First-principles data

Q: What does GLLB-SC give for Sc2In2Al3N7 (Cm) (-2.4% uniaxial strain along [010])?
A: The computed E<sub>gap</sub> is 3.5 eV.

Task: estimate the HSE06 hybrid DFT result for lead magnesium oxide (Pb<sub>3</sub>MgO) (Pm-3m) (remark: doubtful).
Answer: near-Fermi-level density of states (DOS, window half-width ≈ 0.2 eV) 0.335 states/eV per atom

Q: What does MACE-MPA-0 (machine-learned potential) give for vanadium ruthenium titanium nitride (VRu<sub>2</sub>TiN<sub>4</sub>) (P3m1)?
A: The ΔH<sub>f</sub> is -0.4 eV per atom.

Q: What does HSE03 give for Ta<sub>3</sub>Sn intermetallic (Pm-3n) (uniaxially strained by +3% along [111])?
A: The near-Fermi-level density of states (DOS, window half-width ≈ 0.2 eV) is 0.863 states/eV per atom.